First-principles data

1. Cu5Sn in #216: r2SCAN magnetic moment per atom 0.00 Bohr magnetons per atom
2. Be5Al3B4 in #215: r2SCAN magnetic moment per atom 0.00 Bohr magnetons per atom
3. PrY4PtAu4Ga30 in #83: r2SCAN (remark: 4f moments left out) magnetic moment per atom 0.00 Bohr magnetons per atom
4. Ag2Mg5Cd3I12Br6 in #150: r2SCAN+rVV10 magnetic moment per atom 0.00 Bohr magnetons per atom
5. ordered Mg0.5Zn0.5As in #29: r2SCAN+rVV10 magnetic moment per atom 0.00 Bohr magnetons per atom
6. LiMg6Ga2AlTe9 in #13: r2SCAN+rVV10 magnetic moment per atom 0.00 Bohr magnetons per atom
7. K5Ni2O4F in #129: r2SCAN+U magnetic moment per atom 0.00 Bohr magnetons per atom
8. CoGeTe in #14: r2SCAN+rVV10 magnetic moment per atom 0.00 Bohr magnetons per atom
9. Co6C9Te8 in #164: r2SCAN (remark: the magnetic order is undecided) magnetic moment per atom 0.00 Bohr magnetons per atom
10. NaIrSe2 in P-3m1: r2SCAN+rVV10 magnetic moment per atom 0.00 Bohr magnetons per atom
11. CuGaSi2As4 in #7: HSE06 magnetic moment per atom 0.00 Bohr magnetons per atom
12. Sr2GaTaO6 in #87: r2SCAN magnetic moment per atom 0.00 Bohr magnetons per atom
13. Be2ZnAs2 in #115: r2SCAN magnetic moment per atom 0.00 Bohr magnetons per atom
14. Hg3Te2I2 in #35: r2SCAN+rVV10 magnetic moment per atom 0.00 Bohr magnetons per atom
15. BaTiO(TeO3)2 in Ama2: r2SCAN+rVV10 magnetic moment per atom 0.00 Bohr magnetons per atom
16. LiBe2AlGe4S8Cl8 in C2: r2SCAN magnetic moment per atom 0.00 Bohr magnetons per atom
17. K16Na2Ni9O18 in #139: r2SCAN+U magnetic moment per atom 0.00 Bohr magnetons per atom
18. Pt5Si3 in #69: r2SCAN magnetic moment per atom 0.00 Bohr magnetons per atom
19. AlZrTe in #129: r2SCAN+rVV10 magnetic moment per atom 0.00 Bohr magnetons per atom
20. K5AlO4 in P21/c: r2SCAN magnetic moment per atom 0.00 Bohr magnetons per atom
21. CuAgAsP3 in #4: r2SCAN+rVV10 magnetic moment per atom 0.00 Bohr magnetons per atom
22. Sc2TcCu in #225: r2SCAN magnetic moment per atom 0.00 Bohr magnetons per atom
23. Pd2SnS6 in #164: r2SCAN+rVV10 magnetic moment per atom 0.00 Bohr magnetons per atom
24. ordered Hf0.5Zr0.5Be2 in #191: PBEsol magnetic moment per atom 0.00 Bohr magnetons per atom